| Formula | Space group | Theory | Remark | Orientationally averaged electronic relative permittivity ε_r,∞ | Isotropically averaged refractive index n(λ → ∞) |
|---|---|---|---|---|---|
| Al3InAsSb3 | Cm | PBEsol | doubtful | 12.91 | 3.593 |